1. eta-Ta₂N₃: r2SCAN width of the energy range where the principal components of Re ε differ in sign 0.00 eV, mean imaginary dielectric constant ε₂ due to interband transitions at wavelengths of 800 to 2500 nm 5.2
2. Hf₂Cd (space group I4/mmm): r2SCAN width of the energy range where the principal components of Re ε differ in sign 0.00 eV, mean imaginary dielectric constant ε₂ due to interband transitions at wavelengths of 800 to 2500 nm 34
3. BaNi2Ir (space group R3m): r2SCAN width of the energy range where the principal components of Re ε differ in sign 0.00 eV, mean imaginary dielectric constant ε₂ due to interband transitions at wavelengths of 800 to 2500 nm 43
4. Y₆Ni₂Ag (space group Immm): r2SCAN width of the energy range where the principal components of Re ε differ in sign 0.00 eV, mean imaginary dielectric constant ε₂ due to interband transitions at wavelengths of 800 to 2500 nm 38